DFT results

crystal; space group; theory; ΔEf [eV/atom]; experiment
Ti3Al; P63/mmc; r2SCAN+rVV10; -0.31; formation enthalpy = -101.2 kJ/mol (from fcc Al and alpha-Ti)
Bi3Se2S2; C2/m, #12; DFT-PBEsol; -0.27; -